DFT results

We ran r2SCAN+SOC on AlCuBaSi2 (I-4m2, no. 119) (+1.6% uniaxial strain along [001]) and found that its volume is 20.0 Å³ per atom.